DFT results

OH-terminated amorphous SiO₂ (4.1 OH nm⁻²), reaction O-H* + Ru(EtCp)(dmpd) → O-Ru(EtCp)* + Hdmpd (Ru(EtCp)(dmpd) = (2,4-dimethylpentadienyl)(ethylcyclopentadienyl)ruthenium) at a full inhibitor layer of butylphosphonic acid (bound by BuPO3H2 + OH* → PC4H10O3* + H2O; 3.4 per nm²), 1.45 nm² of surface per supercell
functional: r2SCAN+rVV10
remark: not checked against measurements; from a constrained structure, not a true saddle; one patch of a glass that a learned potential made; the slab has a lower form
ΔE‡ relative to the separated reactants: 2.87 eV
transition-state energy relative to the adsorbed state: 3.76 eV
shift of the transition-state energy by the inhibitor, inhibited less uninhibited surface, each at its best site: 3.43 eV

Ru (0001), bare, reaction [C2H3N3]* + Ru(tmm)(CO)3 → [C2H3N3]Ru(tmm)(CO)2* + CO (Ru(tmm)(CO)3 = tricarbonyl(trimethylenemethane)ruthenium) at a full inhibitor layer of 1,2,4-triazole (bound by triazole → C2H3N3*; 3.8 per nm²), less one molecule per cell,, 1.57 nm² of surface per supercell
functional: rev-vdW-DF2//r2SCAN+rVV10
remark: not checked against measurements; the top may be a constrained point on the way into the layer
ΔE‡ relative to the separated reactants: -0.21 eV

β-Si₃N₄(0001) with mixed OH/NH termination (6.0 and 6.0 groups per nm², respectively), reaction O-H* + Hf(NMe2)4 → O-Hf(NMe2)3* + HNMe2 (Hf(NMe2)4 = tetrakis(dimethylamido)hafnium) at a full inhibitor layer of bis(dimethylamino)dimethylsilane (bound by SiMe2(NMe2)2 + H* → SiC4H12N* + C2H7N; 2.0 per nm²), less one molecule per cell,, 1.50 nm² of surface per supercell
functional: ωB97M-V//r2SCAN+rVV10
remark: not checked against measurements; an unconfirmed saddle; the slab has a lower form
ΔE‡ relative to the separated reactants: -1.13 eV
transition-state energy relative to the adsorbed state: 0.07 eV
shift of the transition-state energy by the inhibitor, inhibited less uninhibited surface, each at its best site: -0.27 eV